Simulation summary

hexagonal-diamond Ge (10$\bar{1}$0) surface, 10.4 Å film, hydrogen-capped by GGA-PBEsol → ionization potential (IP) 4.3 eV
Al5InSe4S2, sheet by HSE06@PBE (remark: doubtful) → ionization potential (IP) 6.1 eV
Zn$_{3}$SeTe$_{2}$ (11$\bar{2}$0) surface (P3m1, trigonal), 4.2 Å film by GGA-PBEsol → ionization potential (IP) 5.5 eV
InGaAlAs$_{3}$, film, in (010) orientation,, about 10 Å thick ({100} on the underlying tetragonal axes), with Sb for the outermost As by GGA-PBE → ionization potential (IP) 4.3 eV
ordered Ge$_{0.5}$Si$_{0.5}$O$_{2}$ (010) surface (Cmmm, orthorhombic), 9.2 Å film by MS2 → ionization potential (IP) 7.7 eV
ordered In$_{0.4}$Al$_{0.6}$P (100) surface (Imm2, orthorhombic), 8.0 Å film by GGA-PBEsol → ionization potential (IP) 5.6 eV
Li$_{2}$SnN$_{2}$ (10$\bar{1}$1) surface (P$\bar{3}$m1, trigonal), 10.1 Å film by GGA-PBE → ionization potential (IP) 3.9 eV
stishovite (SiO2) (P42/mnm), (110) surface, 8.9 Å film by PBE+D3(BJ) → ionization potential (IP) 7.7 eV; vs experimental value: SiO2 (amorphous): ionisation energy = 9.4 eV
SrAlGeH (P3m1), (11-20) surface, 4.2 Å film by optB88-vdW → ionization potential (IP) 3.8 eV
chalcopyrite NaPN2 (I-42d), (110) surface, 10.5 Å film by HSE06+D3(BJ)-ATM → ionization potential (IP) 6.1 eV
gray tin (Sn), (111) facet, 7.6 Å film, hydrogen-capped by r²SCAN → ionization potential (IP) 4.8 eV
CdAs (001) surface (Pbca, orthorhombic), 8.2 Å film by r²SCAN → ionization potential (IP) 4.7 eV
rutile SnO$_{2}$ (001) surface (P4$_{2}$/mnm, tetragonal), 4.8 Å film by GGA-PBEsol → ionization potential (IP) 6.2 eV; vs experimental value: SnO2 (P42/mnm): ionisation energy = 8.6 eV
ordered Cd$_{0.5}$Hg$_{0.5}$Te (11$\bar{2}$0) surface (P3m1, trigonal), 6.9 Å film by HSE06 → ionization potential (IP) 5.8 eV
zinc-blende AlP (110) surface (F$\bar{4}$3m, cubic), 7.8 Å film by PW91 → ionization potential (IP) 5.7 eV
MoSeTe (P6$_{3}$mc, hexagonal), isolated sheet, 1 layer by GGA-PBE (remark: doubtful) → ionization potential (IP) 5.5 eV